First-principles data

gallium(III) phosphide, hydrogen–nitrogen complex (Hᵢ–N_P), charge -1, atom: P with 4 Ga at 2.33 to 2.41 Å, 2.8 Å from the defect by HSE06 ΔSCF on r2SCAN geometries (remark: such values missed their lab check, which had only other elements; one k-point can split like atoms by about 0.3 eV) -> change in phosphorus 2p binding energy from its perfect-crystal value -0.48 eV
In-terminated InP(001) capped with Al₂O₃, added P atom (bonded to 3 O at 1.50 to 1.60 Å and 1 P at 2.16 Å; 0.4 Å into the InP from the interface) at P on In's site (charge +2; 0.4 Å into the InP from the interface) in a stack by r2SCAN ΔSCF on HSE06 geometries (remark: atoms' shifts narrowly missed their lab check; one small model of the interface; includes a wider rearrangement of the stack; atoms move off their sites) -> P 2p core-level shift relative to the mean binding energy inside defect-free InP 5.23 eV